Simulation summary

Calculations on cerium-doped ZrO2, monoclinic P21/c polymorph, 6.25% cation-site doping (in-plane lattice fixed to the polar phase's (001) plane at +2% biaxial strain, most stable orientation of this phase, one Zr30Ce2O64 special quasirandom structure) with r2SCAN+rVV10 (remark: not checked against measurements) yield a mean static dielectric constant at fixed strain of 20.4, a static relative permittivity perpendicular to the film, strain fixed, long and twofold axes in-plane of 23.0, a tr(ε∞)/3 of 4.96, a minimum principal value of the static relative permittivity tensor at fixed strain of 17.4, an intermediate principal value of the clamped static dielectric tensor of 20.8 and a highest principal component of the static clamped-strain permittivity of 23.0.

With HSE06, we obtain for 6.25 cat% Sr-doped polar orthorhombic HfO2 (Pca21) with charge-compensating vacancies on 3.12% of the oxygen sites and dopants sequentially filling neighboring cation layers perpendicular to the c axis (unstrained Hf30Sr2O62 supercell) a mean static dielectric constant at fixed strain of 22.1, a low-frequency dielectric constant along [100], the long axis, at constant strain of 19.7, a static dielectric tensor component ε22 at constant strain of 22.6 and a clamped static relative permittivity along the polar axis c of 24.2.

Calculations on t-HfO2:Gd (P42/nmc) with 12.5% Gd on the cation sublattice and 3.12% charge-compensating V_O on the O sublattice (fully relaxed, single Hf28Gd4O62 SQS) with r2SCAN+rVV10 (remark: this method missed its lab check; the tetragonal cell is distorted, and is tetragonal only on average; the cell is held, and may deform if free) yield a mean static dielectric constant at fixed strain of 35.9, a minimum principal value of the static relative permittivity tensor at fixed strain of 27.8, an intermediate principal value of the clamped static dielectric tensor of 30.2 and a highest principal component of the static clamped-strain permittivity of 49.7.

With r2SCAN+rVV10 with PBEsol's Born charges and ε∞, we obtain for a (111) superlattice of perovskite SrTiO3 and SrHfO3 (3 and 1 cation planes in turn, stress-free, space group P-1, pseudocubic axes a ≤ b ≤ c, single domain at 0 K and fixed strain) (remark: this method missed its lab check; omits the quantum motion that keeps real SrTiO3 non-polar) an avg. static dielectric constant κ of 186, a static εr normal to the layers of 114, a total (electronic + ionic) dielectric constant along a of 176, a static permittivity εb of 215 and a static permittivity parallel to the c axis of 169.

With PBEsol, we obtain for Sc-doped polar orthorhombic HfO2 (Pca2₁) with Sc on 18.8% of cation sites and charge-compensating vacancies on 4.69% of O sites (fully relaxed, single Hf26Sc6O61 SQS) (remark: the polar phase is strongly distorted; a more distorted form of the stress-free polar phase is lower) a mean static dielectric constant at fixed strain of 26.9, a low-frequency dielectric constant along [100], the long axis, at constant strain of 21.3, a static dielectric tensor component ε22 at constant strain of 25.1 and a clamped static relative permittivity along the polar axis c of 34.3.

Calculations on tetragonal (P42/nmc) Hf0.5Zr0.5O2 with Ce on 18.8% of the cation sites (stress-free, one quasi-random Hf13Zr13Ce6O64 cell) with r2SCAN+rVV10 (remark: this method missed its lab check; the tetragonal cell is distorted, and is tetragonal only on average) yield a mean static dielectric constant at fixed strain of 33.1, a minimum principal value of the static relative permittivity tensor at fixed strain of 26.2, an intermediate principal value of the clamped static dielectric tensor of 31.6 and a highest principal component of the static clamped-strain permittivity of 41.5.

With r2SCAN, we obtain for m-HfO2 (P21/c) (film constrained in plane to the (101) net of the polar phase, biaxially strained by 0%, in its own energetically favored orientation) (remark: not checked against measurements; the monoclinic phase is strongly distorted; linear only in small fields; functionals disagree widely) a mean static dielectric constant at fixed strain of 52.6, a static permittivity normal to the film (at fixed strain, with its long axis at about 45° to the film's normal, its twofold axis in the film's plane and the normal within its acute angle) of 30.7, a minimum principal value of the static relative permittivity tensor at fixed strain of 16.8, an intermediate principal value of the clamped static dielectric tensor of 29.1 and a highest principal component of the static clamped-strain permittivity of 111.9.

With PBEsol, we obtain for tetragonal (P42/nmc) HfO2 with Ce on 18.8% of the cation sites (stress-free, one quasi-random Hf26Ce6O64 cell) (remark: the same calculation in r2SCAN+rVV10 missed its lab check; the tetragonal cell is distorted, and is tetragonal only on average) a mean static dielectric constant at fixed strain of 30.6, a minimum principal value of the static relative permittivity tensor at fixed strain of 27.4, an intermediate principal value of the clamped static dielectric tensor of 31.0 and a highest principal component of the static clamped-strain permittivity of 33.5.

With r2SCAN, we obtain for polar Pca2₁ ZrO2 with cation-site Ta and anion-site N fractions of 6.25% and 3.12% respectively (fully relaxed, single Zr30Ta2O62N2 SQS) a mean static dielectric constant at fixed strain of 26.8, a low-frequency dielectric constant along [100], the long axis, at constant strain of 22.0, a static dielectric tensor component ε22 at constant strain of 28.8 and a clamped static relative permittivity along the polar axis c of 29.5.

With LDA, we obtain for anatase TiO2 ((001) film at +3% biaxial strain, space group P41212, the ideal anatase cell's axes a ≤ b, single domain at 0 K and fixed strain) (remark: the same calculation in r2SCAN+rVV10 missed its lab check) an avg. static dielectric constant κ of 96.1, a total (electronic + ionic) out-of-plane dielectric constant of 27.9, a total (electronic + ionic) dielectric constant along a of 130, a static permittivity εb of 130 and a static permittivity parallel to the c axis of 27.9.

Calculations on monoclinic (P21/c) Hf0.5Zr0.5O2 with La on 6.25% of the cation sites and compensating vacancies on 1.56% of the O sites (clamped to the polar phase's (111) plane at +3% biaxial strain, in its own lowest orientation, one quasi-random Hf15Zr15La2O63 cell) with LDA (remark: not checked against measurements) yield a mean static dielectric constant at fixed strain of 20.4, an out-of-plane static permittivity at fixed strain, long axis about 55° and twofold axis about 55° from the film normal, with the normal inside the obtuse monoclinic angle of 20.3, a tr(ε∞)/3 of 5.25, a minimum principal value of the static relative permittivity tensor at fixed strain of 17.2, an intermediate principal value of the clamped static dielectric tensor of 21.0 and a highest principal component of the static clamped-strain permittivity of 23.1.

Calculations on t-ZrO2:Sr (P42/nmc) with 3.12% Sr on the cation sublattice and 1.56% charge-compensating V_O on the O sublattice (in-plane lattice fixed to the polar phase's (001) plane at +1% biaxial strain, most stable orientation of this phase, one Zr31SrO63 special quasirandom structure) with LDA (remark: the same calculation in r2SCAN+rVV10 missed its lab check; the tetragonal cell is distorted, and is tetragonal only on average; linear only in small fields; functionals disagree widely) yield a mean static dielectric constant at fixed strain of 38.4, a static κ normal to the film at fixed strain, in-plane fourfold axis of 42.6, a minimum principal value of the static relative permittivity tensor at fixed strain of 21.9, an intermediate principal value of the clamped static dielectric tensor of 36.4 and a highest principal component of the static clamped-strain permittivity of 56.9.